Computed values

monoclinic ZrO2 [No. 14], defect pair of tantalum on the zirconium site and magnesium on the zirconium site (TaZr–MgZr), charge -2, spin 1/2, about C1 symmetry, nucleus: Ta with 7 O at 2.00 to 2.25 Å, part of the defect and with the most spin / HSE06 hybrid DFT (remark: transition-metal guests' couplings missed their lab check; much of the isotropic part may be the PAW potential's error; the PAW potential made test molecules' isotropic parts too large; the orbital term is left out, and may be large; the isotropic part lacks core polarization; in a test radical the isotropic part was over 25% off the all-electron value) / isotropic part a_iso of the ¹⁸¹Ta hyperfine tensor -423 MHz
tetragonal rutile SnO2, defect pair of tantalum on the tin site and aluminum on the tin site (TaSn–AlSn), charge +1, spin 1/2, about Cs symmetry, nucleus: Ta with 6 O at 1.92 to 2.06 Å, part of the defect, 4.7 Å from the atom with the most spin / PBEsol on HSE06 geometries (remark: transition-metal guests' couplings missed their lab check; the PAW potential made test molecules' isotropic parts too large; the isotropic part lacks core polarization) / isotropic part a_iso of the ¹⁸¹Ta hyperfine tensor -1.86 MHz
monoclinic HfO2 [No. 14], defect pair of tantalum on the hafnium site and barium on the hafnium site (TaHf–BaHf), charge 0, spin 1/2, about C1 symmetry, nucleus: Ta with 7 O at 1.85 to 2.24 Å, part of the defect, 4.68 Å from the atom with the most spin / HSE06 hybrid DFT (remark: transition-metal guests' couplings missed their lab check; this charge is never the stable one; the PAW potential made test molecules' isotropic parts too large; the isotropic part lacks core polarization; in a test radical the isotropic part was over 25% off the all-electron value) / isotropic part a_iso of the ¹⁸¹Ta hyperfine tensor -0.67 MHz